Calculated properties

Ni2Ti (#227) | r2SCAN meta-GGA | formation enthalpy: -0.35 eV atom⁻¹
Sn6CuTeSe (P-6) | r2SCAN meta-GGA | formation enthalpy: 0.15 eV atom⁻¹
CoRu4Zr5 (#123), at 12 GPa | r2SCAN meta-GGA | (V − V_0)/V_0: -5.586 %
AuHf3N (#221), +2% (110) biaxial strain, out-of-plane dimension fixed | rVV10 | calculated electronic band gap: 0.00 eV
Al2PtCo2IrMn2 (#74) | DFT (PBEsol) | volumetric mass density: 10.95 g/cm³ | ⟨d_NN⟩: 2.523 Å | length of lattice vector a: 5.950 Å | b-axis length: 11.70 Å | length of lattice vector c: 5.829 Å | average distance from the Pt site to its 8 nearest neighbors: 2.553 Å
Ag12NiIn3 (P4/mmm) | r2SCAN meta-GGA | formation enthalpy: 0.02 eV atom⁻¹
C2H2Cl4 (#14), at 2 GPa | r2SCAN+D3(BJ) | cell volume per atom: 15.6 Å^3/atom
WCs2Br4I2 (#139) | SevenNet-l3i5 (machine-learned potential) | cell volume per atom: 40.3 Å^3/atom
Mo4SSe3Te4 (Cm), +1.2% shear strain between [010] and [100] | r2SCAN+rVV10 | ⟨d_NN⟩: 2.565 Å | minimum first-shell distance around Te: 2.705 Å | longest Te–X distance (X = first-shell neighbor): 2.736 Å
Mo2ZrHfN4 (#156) | DFT-LDA | calculated electronic band gap: 0.00 eV
Sc6TeO4 (C2/m) | r2SCAN meta-GGA | formation enthalpy: -2.32 eV atom⁻¹
CuAu (#221), at the lattice parameters of PdCu | WC+SOC | DOS within ~0.2 eV of E_F: 0.289 states/eV per atom | Fermi velocity averaged over the Fermi surface: 11.08 10⁵ m/s
C6H4BBrO2 (#15), under biaxial strain of -0.75% in the (001) plane | DD-r2SCANH | calculated electronic band gap: 6.44 eV
LaKSSe (#160) | MACE-MPA-0 (machine-learned potential) | formation enthalpy: -1.88 eV atom⁻¹
Al3PtTiTa (#187) | DFT (PBEsol) | DOS within ~0.4 eV of E_F: 0.718 states/eV per atom | energy relative to the ordered P63mc structure: -3.564 meV/atom
Rh2Sr2GeSi (#99), under biaxial strain of -2% in the (001) plane | PET-OMat-S (machine-learned potential) | cell volume per atom: 24.5 Å^3/atom